crystal; space group; theory; remark; net magnetization [μB/atom]
NiAgF3; Pmn21, no. 31; r2SCAN+U; -; 0.00
MnCsSbO4; P4/nmm, no. 129; r2SCAN+U; -; 0.00
MnSc2Ge2; P4/mbm, no. 127; DFT-PBE; -; 0.00
La3Pd3ZnP2; P63/mmc; DFT (r2SCAN); -; 0.00
CuNd2KS4; Cmcm, no. 63; r2SCANh; 4f moments left out; 0.00
BiCaKI6; R3, no. 146; vdW-DF-cx; -; 0.00
RbTaNiAs2; I-4m2; DFT (r2SCAN); -; 0.00
Hg2TlLi3Te4; I-4m2, no. 119; DFT (r2SCAN); -; 0.00
Co2Cs2O5; C2/m, no. 12; r2SCAN+U; -; 0.67
Cu5Ni2O8; Immm; DFT (r2SCAN); -; 0.06
Al4Li9; C2/m, no. 12; DFT-PBE; -; 0.00
AgBiCdSe3; Cmcm; DFT (r2SCAN); -; 0.00